Simulation summary

Calculations on trigonal CuNiIn3 (#156) (constrained to the PdNiIn3 lattice) with GGA-PBEsol yield a resistivity from phonons at 300 K (in the basal plane) of 7.493 μΩ cm, a resistivity from phonons at 300 K (along c) of 11.85 μΩ cm, an electron-phonon coupling constant λ of 0.215 and an electrons' mean free path at 300 K of 18.97 nm. With r²SCAN, we obtain for tetragonal Y4Ru3In (#123) (constrained to the Sc4Ru3In lattice) a resistivity from phonons at 300 K (in the basal plane) of 12.08 μΩ cm, a resistivity from phonons at 300 K (along c) of 10.32 μΩ cm, an electron-phonon coupling constant λ of 0.259 and an electrons' mean free path at 300 K of 11.91 nm. With r²SCAN, we obtain for Lu4C2SSe (P-6m2) (on the lattice of Sc4C2SSe) (remark: doubtful) a resistivity from phonons at 300 K (in the basal plane) of 36.59 μΩ cm, a resistivity from phonons at 300 K (along c) of 80.72 μΩ cm, an electron-phonon coupling constant λ of 0.129 and an electrons' mean free path at 300 K of 20.62 nm. With r²SCAN, we obtain for YNiZn4 (P-6m2) a resistivity from phonons at 300 K (in the basal plane) of 31.93 μΩ cm, a resistivity from phonons at 300 K (along c) of 20.10 μΩ cm, an electron-phonon coupling constant λ of 0.544 and an electrons' mean free path at 300 K of 5.309 nm. With GGA-PBEsol, we obtain for TaSn (I4/mmm) (on the lattice of VSn) a resistivity from phonons at 300 K (in the basal plane) of 54.52 μΩ cm, a resistivity from phonons at 300 K (along c) of 161.4 μΩ cm, an electron-phonon coupling constant λ of 1.507 and an electrons' mean free path at 300 K of 1.647 nm. With GGA-PBEsol, we obtain for hexagonal PdAgN2 (#194) (remark: doubtful) a resistivity from phonons at 300 K (in the basal plane) of 129.8 μΩ cm, a resistivity from phonons at 300 K (along c) of 119.8 μΩ cm, an electron-phonon coupling constant λ of 1.250 and an electrons' mean free path at 300 K of 0.951 nm. Calculations on rhombohedral WTiC2 (#166) with GGA-PBEsol yield a resistivity from phonons at 300 K (in the basal plane) of 28.70 μΩ cm, a resistivity from phonons at 300 K (along c) of 35.29 μΩ cm, an electron-phonon coupling constant λ of 0.837 and an electrons' mean free path at 300 K of 3.938 nm. Calculations on trigonal Pt2Ga2Al (#164) with r²SCAN yield a resistivity from phonons at 300 K (in the basal plane) of 7.930 μΩ cm, a resistivity from phonons at 300 K (along c) of 12.26 μΩ cm, an electron-phonon coupling constant λ of 0.245 and an electrons' mean free path at 300 K of 19.15 nm.